Computed values

Calculations on the magnesium zinc sulfide MgZn<sub>2</sub>S<sub>3</sub> (No. 119) with HSE06@PBE yield a calculated E<sub>gap</sub> of 3.65 eV.